K<sub>2</sub>CN<sub>2</sub>(100) surface (C2/m), 10.9 Å slab by DFT-HSE06 => ionization potential (IP) 3.9 eV
Ta<sub>3</sub>W<sub>4</sub>Cr(110) surface (P4/mmm), 11.1 Å slab by SOGGA (remark: doubtful: it includes the strain energy of another functional's geometry) => surface formation energy 3.4 J/m²
Sc<sub>2</sub>AsO (R-3m) by DFT-HSE06 => single-crystal elastic constant C33 217.6 GPa, single-crystal elastic constant C44 91.51 GPa, VRH Poisson's ratio 0.272
HfSn<sub>2</sub>S<sub>2</sub>Se<sub>4</sub>, neutral Se vacancy (VSe) (next to 2 Hf and 1 Sn) in a sheet, 27-atom simulation cell by DFT (LDA) => EA 5.6 eV
TaPd<sub>2</sub>(010) surface (Immm), 5.8 Å slab by DFT-r2SCAN => work function 4.4 eV
NiAg2Cu5 (R3m) by SevenNet-l3i5 (machine-learned potential) => Hill shear modulus 35.79 GPa, VRH Young's modulus 98.23 GPa, single-crystal elastic constant C11 204.1 GPa, single-crystal elastic constant C12 116.0 GPa, single-crystal elastic constant C13 84.26 GPa, single-crystal elastic constant C33 183.7 GPa
ordered Ba<sub>0.5</sub>Sr<sub>0.5</sub>PdP (P-3m1) by MACE-MPA-0 (machine-learned potential) (remark: without LO-TO splitting) => highest-frequency Γ mode without LO–TO splitting 215 1/cm
BaSr<sub>2</sub>GaO<sub>4</sub>F (I4/mcm) by DD-r²SCANH => computed max. energy gap near E<sub>F</sub> 7.310 eV, computed occupied-unoccupied gap 7.310 eV
AuAgSb (F-43m), neutral C in an interstitial position (C<sub>i</sub>), 24-atom supercell, referenced to the pure elements by DFT-r2SCAN => E<sub>form</sub> 5.3 eV
Cu<sub>3</sub>AgO<sub>4</sub> (Fmmm) by DFT-r2SCAN => ΔH<sub>f</sub> -0.6 eV per atom
Sc<sub>4</sub>Sb<sub>2</sub>AsTe (P2/m), Ti dopant on a Sc site (TiSc) (next to 2 As, 3 Sb and 1 Te), site fraction 1/16 by DFT-HSE06 => electronic density of states near the Fermi level (within about 0.4 eV) 0.252 states/eV per atom, spin polarisation in the vicinity of the Fermi level -0.71 %, total magnetic moment per cell 1.525 μ_B, largest local spin magnetic moment μ<sub>spin</sub> 1.411 μ_B
PtCu<sub>3</sub> (Pm-3m), Cd dopant on a Cu site (CdCu), site fraction 1/24 by HISS => electronic density of states near the Fermi level (within about 0.4 eV) 0.193 states/eV per atom